DFT results

When Sc substituting for Ta (Sc(Ta)) (next to 3 S and 3 Se) in Mo2Ta2S5Se3 (P3m1) (1 in 6) is calculated with rVV10, the density of states within about 0.4 eV of the Fermi energy is 0.347 states/eV per atom.
We ran HSE06 on a neutral Cu vacancy (5-fold site) in La2Cu2P3 (P-1) (28-atom cell) and found that its density of states within about 0.4 eV of the Fermi energy is 0.273 states/eV per atom.
When neutral interstitial Sn (Sn(i)) in Sn2In2AuSb (R-3m) (24-atom cell) is calculated with r²SCAN (remark: doubtful: the cells may differ in a second way, such as a distortion that only some of them made, so their differences needn't come from the stated change), the density of states within about 0.4 eV of the Fermi energy is 0.408 states/eV per atom.
When Bi substituting for S (Bi(S)) (site 2 of 3) in VMoS3Se (Pmm2) (1 in 12) is calculated with r2SCAN+D3(BJ), the density of states within about 0.4 eV of the Fermi energy is 0.500 states/eV per atom.
When Hf3Ba3As2P4 (P-1) is calculated with MS0, the density of states within about 0.4 eV of the Fermi energy is 0.149 states/eV per atom.
When a neutral Ru-on-Ir antisite (Ru(Ir)) (14-fold site) in Al4NiIr2Ru (P4mm) (32-atom cell) is calculated with TM, the density of states within about 0.4 eV of the Fermi energy is 0.266 states/eV per atom.
When the neutral Tc vacancy (V(Tc)) (6-fold site) in C14 Laves phase Tc2Sc (P63/mmc) (36-atom cell) is calculated with r²SCAN, the density of states within about 0.4 eV of the Fermi energy is 0.890 states/eV per atom.
When Mn4GeS8 (R-3m) is calculated with BEEF-vdW, the density of states within about 0.4 eV of the Fermi energy is 0.607 states/eV per atom, the spin polarization near the Fermi level is -22.92 % and the largest local magnetic moment (spin contribution) is 3.993 μ_B.
When a neutral B interstitial in RuCoNiAl (I-4m2) (32-atom cell) is calculated with N12, the density of states within about 0.4 eV of the Fermi energy is 1.154 states/eV per atom, the spin polarization near the Fermi level is -28.93 %, the total spin magnetic moment of the cell is 17.6 μ_B and the largest local magnetic moment (spin contribution) is 1.293 μ_B.
When Zr5Pb3P (P63/mcm) is calculated with HSE06, the density of states within about 0.4 eV of the Fermi energy is 0.431 states/eV per atom.
We ran GGA-PBEsol on Pd4VTi (C2/m) (remark: doubtful: it relaxed to a cell whose proportions differ from the given one's by over 8%) and found that its density of states within about 0.4 eV of the Fermi energy is 0.838 states/eV per atom and its mixing enthalpy with respect to Immm VPd2 and Immm TiPd2 is 8.346 meV atom⁻¹.
We ran r²SCAN on CuHf4Si (P4/mcc) and found that its density of states within about 0.4 eV of the Fermi energy is 0.895 states/eV per atom.
When Ag substituting for Rh (Ag(Rh)) in AuRh3La2 (R-3m) (1 in 12) is calculated with HSE12s, the density of states within about 0.4 eV of the Fermi energy is 0.539 states/eV per atom.
We ran r²SCAN on S substituting for O (S(O)) (next to 3 Hf and 3 Zr) in Zr9Hf3O4 (R32) (1 in 8) and found that its density of states within about 0.4 eV of the Fermi energy is 0.548 states/eV per atom.
We ran LDA on Li substituting for Ni (site 1 of 2) in Ni3Au (I4/mmm) (16.7% Li) and found that its density of states within about 0.4 eV of the Fermi energy is 1.444 states/eV per atom, its spin polarization near the Fermi level is -31.82 %, its total spin magnetic moment of the cell is 1.683 μ_B and its largest local magnetic moment (spin contribution) is 0.356 μ_B.
When P substituting for Se (P(Se)) in In3Se2 (R-3m) (1 in 14) is calculated with r2SCAN+rVV10+SOC, the density of states within about 0.4 eV of the Fermi energy is 0.290 states/eV per atom.
We ran GGA-PBEsol on In substituting for Sn (4-fold site) in Sr2Ag4GaSn3 (C222) (1 in 9) and found that its density of states within about 0.4 eV of the Fermi energy is 0.455 states/eV per atom.
We ran GGA-PBEsol on Fe2SN3 (Pm) and found that its density of states within about 0.4 eV of the Fermi energy is 0.552 states/eV per atom, its spin polarization near the Fermi level is 4.60 %, its Voigt–Reuss–Hill shear modulus is 165.5 GPa, its Young's modulus (Voigt–Reuss–Hill average) is 401.7 GPa, its largest normal-mode wavenumber at the simulation cell's Brillouin-zone center is 949.8 cm-1 and its largest local magnetic moment (spin contribution) is 0.657 μ_B.
We ran r2SCAN+SOC on La6As3TeSe2 (P-1) and found that its density of states within about 0.4 eV of the Fermi energy is 0.408 states/eV per atom.
We ran HSE06 on Ga substituting for B (Ga(B)) in Mg2B (P-3m1) (1 in 18) and found that its density of states within about 0.4 eV of the Fermi energy is 0.257 states/eV per atom.
We ran MS-B86bl on AlZnSrBa (R3m) and found that its density of states within about 0.4 eV of the Fermi energy is 0.920 states/eV per atom.
When Cd substituting for vanadium (Cd(V)) (12-fold site) in V3B2 (P4/mbm) (1 in 18) is calculated with r2SCAN+SOC, the density of states within about 0.4 eV of the Fermi energy is 0.395 states/eV per atom.
When Pt substituting for Ni (Pt(Ni)) in NiHfSi2 (P4/nmm) (1 in 8) is calculated with r²SCAN, the density of states within about 0.4 eV of the Fermi energy is 0.560 states/eV per atom.
When Ti substituting for Zr (Ti(Zr)) in ZrScP2 (R-3m) (1 in 7) is calculated with HSE06, the density of states within about 0.4 eV of the Fermi energy is 0.316 states/eV per atom.